Calculated properties

HSE06+D3(BJ) gives phosphorus mononitride (No. 1) a computed smallest direct gap of 2.975 eV.

optPBE-vdW predicts that zirconium triselenide (No. 11) has a computed smallest direct gap of 0.643 eV.

mTASK predicts that the calcium telluride CaTe3 (No. 41) has a computed smallest direct gap of 0.455 eV.

DFT (LDA) predicts that P4SeS (P-1) has a computed smallest direct gap of 0.173 eV.